{"compound": "tetragonal HfMgSb", "space_group": "P4/nmm", "method": "PBEsol+SOC", "remark": "doubtful: it includes the strain energy of another functional's geometry", "energy of formation [eV per atom]": -0.5}
{"compound": "monoclinic Pt5Rh7", "space_group": "C2/m", "system": "substitutional Au impurity at the Rh site (Au_Rh) (next to 5 Pt and 7 Rh), substituted fraction x = 1/21", "method": "HSE", "substitution energy [eV]": 0.8}
{"compound": "tetragonal Ru3VSi2 (110)", "space_group": "P4/mmm", "system": "slab thickness = 4.1 Å", "method": "HSE", "calculated band gap [eV]": 0.0}
{"compound": "rhombohedral SnNb6Hf6Si3", "space_group": "R-3", "method": "r²SCAN", "density [g/cm³]": 10.28, "mean distance to the nearest neighbour [Å]": 2.665, "lattice constant a [Å]": 7.502, "lattice constant c [Å]": 18.20, "mean distance from Si to its 12 nearest neighbours [Å]": 2.929, "mean distance from Sn to its 12 nearest neighbours [Å]": 3.044}
{"compound": "monoclinic Zr4S5SeTe2", "space_group": "Pm", "system": "2D form, 2-layer slab", "method": "rVV10", "density of states within about 0.2 eV of the Fermi level [states/eV per atom]": 0.155}
{"compound": "TiSi2-type Al2Ru", "system": "substitutional Nb impurity at the Ru site (Nb_Ru), substituted fraction x = 1/8", "method": "HSE", "remark": "doubtful: it includes the strain energy of another functional's geometry", "substitution energy [eV]": 3.4}
{"compound": "rhombohedral CuRh3 (11-20)", "space_group": "R-3m", "system": "slab thickness = 8.0 Å", "method": "GGA-PBEsol", "density of states within about 0.2 eV of the Fermi level [states/eV per atom]": 1.408}
{"compound": "rhombohedral Ca4Se3 (10-11)", "space_group": "R-3m", "system": "slab thickness = 10.6 Å", "method": "r²SCAN", "mean distance to the nearest neighbour [Å]": 2.823, "distance between the film's outermost nuclei [Å]": 10.23, "shortest distance between two atoms [Å]": 2.700}
{"compound": "triclinic Sn3Ge4", "space_group": "P-1", "system": "neutral Sn vacancy defect (Vac_Sn) (site 3 of 3), supercell size: 28 atoms", "method": "r²SCAN", "density of states within about 0.4 eV of the Fermi level [states/eV per atom]": 0.228}
{"compound": "Al3BP3Sb", "space_group": "Amm2", "system": "Sn substituting for Sb, 1 in 4", "method": "r²SCAN", "lattice constant a [Å]": 3.813, "lattice constant b [Å]": 7.591, "lattice constant c [Å]": 11.07, "mean distance from the doped site to its 4 nearest neighbours [Å]": 2.492, "change in volume per atom [%]": -0.020}
{"compound": "hexagonal BiCuCa (10-10)", "space_group": "P-62m", "system": "slab thickness = 18.6 Å", "method": "r²SCAN", "surface energy [J/m²]": 0.7}
{"compound": "chalcopyrite silver aluminum selenide", "system": "substitutional Pd impurity at the Ag site (Pd_Ag), substituted fraction x = 1/10", "method": "GGA-PBEsol", "substitution energy [eV]": 0.8}
{"compound": "orthorhombic ZnCa2O3", "space_group": "Immm", "method": "rigid-ion Morse (force field)", "remark": "without LO-TO splitting", "top optical phonon [cm⁻¹]": 556}
{"compound": "monoclinic ordered CaGa1.5Al0.5 (010)", "space_group": "Cm", "system": "slab thickness = 6.7 Å", "method": "r²SCAN", "mean distance to the nearest neighbour [Å]": 2.790, "distance between the film's outermost nuclei [Å]": 5.012, "shortest distance between two atoms [Å]": 2.597}
{"compound": "orthorhombic Ag3SiTe4", "space_group": "Pmn21", "system": "neutral Si vacancy defect (Vac_Si), 32-atom cell, μ_i = μ_i(pure element)", "method": "WC", "remark": "doubtful: it includes the strain energy of another functional's geometry", "defect formation energy [eV]": 1.1}
{"compound": "orthorhombic NbRbS3", "space_group": "Cmc21", "method": "SevenNet-0 (machine-learned potential)", "energy of formation [eV per atom]": -1.1}
{"compound": "hexagonal Ti4SiC2Sb (11-20)", "space_group": "P-6m2", "system": "slab thickness = 6.2 Å", "method": "HSE", "remark": "doubtful: it includes the strain energy of another functional's geometry", "surface energy [J/m²]": 2.0}
{"compound": "tetragonal silver gallium telluride (AgGaTe2)", "space_group": "I-42d", "system": "substitutional Fe impurity at the Ag site (Fe_Ag), substituted fraction x = 1/8", "method": "r²SCAN", "net spin moment of the cell [μB]": 3, "largest spin moment on one atom [μB]": 2.921}
{"compound": "tetragonal Ga5Sc4Ca (110)", "space_group": "P4/mmm", "system": "slab thickness = 7.1 Å", "method": "GGA-PBEsol", "surface energy [J/m²]": 1.2}
{"compound": "Sr2Ca2SnPb3Te8", "space_group": "C2/m", "method": "GGA-PBEsol", "mean electron mass [electron masses]": 0.18}
{"compound": "tetragonal ordered In0.5Ga0.5As (100)", "space_group": "P-4m2", "system": "slab thickness = 18.7 Å", "method": "r²SCAN", "surface energy [J/m²]": 0.6}
{"compound": "tetragonal Hg2CdSnS4", "space_group": "I-4", "method": "GGA-PBEsol", "calculated band gap [eV]": 0.8}
{"compound": "GaMo2C MAX phase (10-10)", "space_group": "P63/mmc", "system": "slab thickness = 7.9 Å", "method": "HSE", "calculated band gap [eV]": 0.0, "expt.": "bulk GaMo2C (MAX phase, P63/mmc): band gap 0 eV (a metal, no gap)"}
{"compound": "tetragonal Al4Y5La (110)", "space_group": "P4/mmm", "system": "slab thickness = 5.0 Å", "method": "GGA-PBEsol", "work function [eV]": 3.1}
{"compound": "rhombohedral Mo2NbTaC3", "space_group": "R3m", "system": "neutral C vacancy defect (Vac_C) (next to 3 Mo and 3 Nb), supercell size: 28 atoms", "method": "r²SCAN", "density of states within about 0.4 eV of the Fermi level [states/eV per atom]": 0.411}
{"compound": "tetragonal Al2AgZr2 (100)", "space_group": "P4/mbm", "system": "slab thickness = 16.6 Å", "method": "GGA-PBEsol", "surface energy [J/m²]": 2.0}
{"compound": "trigonal Al2In2PAs3", "space_group": "P3m1", "system": "neutral antisite As on the In sublattice (As_In) (site 2 of 2), 32-atom cell, μ_i = μ_i(pure element)", "method": "r²SCAN", "defect formation energy [eV]": 1.8}
{"compound": "tetragonal Al3Ni2Rh (110)", "space_group": "P4/mmm", "system": "slab thickness = 12.3 Å", "method": "GGA-PBEsol", "density of states within about 0.2 eV of the Fermi level [states/eV per atom]": 0.479}
{"compound": "hexagonal calcium oxide (CaO)", "space_group": "P63/mmc", "system": "(10-10) facet, slab thickness = 10.3 Å", "method": "HSE", "ionization potential [eV]": 4.8}
{"compound": "monoclinic Ga3AlBa2Se8", "space_group": "Pm", "method": "GGA-PBEsol", "mean electron mass [electron masses]": 0.39}
{"compound": "trigonal Zr2HfCu6As6", "space_group": "P-31m", "method": "GGA-PBEsol", "volume [Å³ per atom]": 17}
{"compound": "orthorhombic HgCdSeTe (110)", "space_group": "Pmc21", "system": "slab thickness = 7.7 Å", "method": "DFT-LDA", "remark": "doubtful: it includes the strain energy of another functional's geometry", "surface energy [J/m²]": 0.3}